{"formula": "Si3GeSn2", "sg": "P3m1", "case": "neutral Si-on-Sn antisite (site 4 of 4), 36-atom cell, from the pure elements", "xc": "DFT-r2SCAN", "defect formation enthalpy ΔHf [eV]": -0.21}
{"formula": "MgMn2SnO6", "sg": "R3, no. 146", "case": "neutral antisite Sn on the Mn sublattice (site 1 of 2), 40-atom simulation cell", "xc": "DFT-HSE06", "calculated occupied-unoccupied gap [eV]": 1.199, "net magnetic moment of the simulation cell (spin only) [μB]": 29, "highest spin moment of any atom [μB]": 4.260}
{"formula": "PtNi3O6", "sg": "R3, no. 146", "case": "Co at the Ni position (site 3 of 3), site fraction 1/12", "xc": "r2SCAN+rVV10", "net magnetic moment of the simulation cell (spin only) [μB]": 1, "highest spin moment of any atom [μB]": 2.406}
{"formula": "Ti4Nb4Ir", "sg": "I4/mmm, no. 139", "xc": "HSEsol", "calculated bandgap [eV]": 0.00}
{"formula": "Mg2Zn3SSe4", "sg": "Cm, no. 8", "case": "(010) surface plane, film 4.0 angstroms in thickness", "xc": "HSEsol", "calculated bandgap [eV]": 3.75}
{"formula": "Au12In3Bi", "sg": "Amm2, no. 38", "case": "neutral In vacancy (site 2 of 2), 32-atom host supercell, chemical potentials taken from the elemental phases", "xc": "DFT-PBEsol", "defect formation enthalpy ΔHf [eV]": 1.41}
{"formula": "HfPtGa", "sg": "P-62c, no. 190", "case": "In at the Ga position, site fraction 1/12", "xc": "r2SCAN+SOC", "mean density of states in a window of roughly ±0.4 eV centred on EF [states/eV per atom]": 0.279}
{"formula": "CoAl7", "sg": "P2/m, no. 10", "case": "Ge at the Al position (site 2 of 5), 7.14% Ge doping", "xc": "WC", "mean density of states in a window of roughly ±0.4 eV centred on EF [states/eV per atom]": 0.441}